DFT results

Crystal  Space group  Method  me* (9° from [001]) [mₑ]  Conduction-band effective mass at 18° from [11−1] [mₑ]  Conduction-band effective mass at 3° from [1−10] [mₑ]
C10H17NO5S  P-1  r2SCAN+rVV10  7.9  27  39